Calculations on cubic RhAsTe in P213 with r²SCAN yield a net magnetic moment of 0.00 μB per atom.
With r²SCAN, we obtain for monoclinic Y4N2S3 in C2/m a net magnetic moment of 0.00 μB per atom.
Calculations on PbLu2S4 in Pnma with r²SCAN yield a net magnetic moment of 0.00 μB per atom.
With r²SCAN, we obtain for rhombohedral LiAgGe2Cl6 in R3 a net magnetic moment of 0.00 μB per atom.